DFT results

We ran r2SCAN on an O atom (bonded to 2 In and 2 Zn at 1.91 to 2.18 Å) in a-InGaZnO₄ (low density, 4.75 g/cc) (defect-free, melt-quenched sample 7) (remark: such values missed their lab check; a learned potential made the glass) and found that its ¹⁷O quadrupole coupling constant (C_Q) is -3.58 MHz and its ηQ is 0.54.